Simulation summary

Crystal & Space group & Method & Formation energy per atom [eV per atom] \\
\hline
La$_2$AsTe & R$\bar{3}$m, no. 166 & r²SCAN & -1.90 \\